Formula & Symmetry & Case & Method & Remark & Work function [eV] \\
\hline
Nb4CrSi3 & I4/mcm, #140 & (101) surface, 10.9 Å thick & r2SCAN & - & 4.1 \\
AuInSb & F-43m, #216 & (110) surface, 9.4 Å thick & r²SCAN+SOC & - & 4.3 \\
LaSnSe & P4/nmm, #129 & (100) surface, 16.7 Å thick & HSE12 & - & 3.6 \\
HfZr2N & Immm & (010) surface, 8.8 Å film & PBEsol & - & 3.5 \\
Nb4V2Mo3 & P-3m1, #164 & (0001) surface, 16.3 Å thick & r2SCAN & - & 3.9 \\
MoNiB2 & P21/m & (010) surface, 7.6 Å film & r²SCAN+rVV10 & - & 5.0 \\
La2PtAl6Si4 & R-3m, #166 & (10-11) surface, 7.2 Å thick & PBEsol & - & 3.6 \\
Ti3Co2Cu & - & (110) film, ~8 Å thick, outermost Co replaced by Rh & r2SCAN & doubtful & 4.3 \\
TaW2Mo & - & (010) film, film thickness ~11 Å, plane indexed on the ordered lattice, Nb replacing the outermost Mo atoms & HSE06 & - & 4.8 \\
Ir2In3 & P-3m1 & (0001) surface, 11.0 Å film & r2SCAN & - & 4.5 \\
Zr2ZnIn & P4/mmm, #123 & (110) surface, 4.3 Å thick & r²SCAN+D3(BJ) & - & 3.7 \\
Sc4Pd5Ag & P4/mmm, #123 & (110) surface, 4.7 Å thick & rev-vdW-DF2 & - & 3.8 \\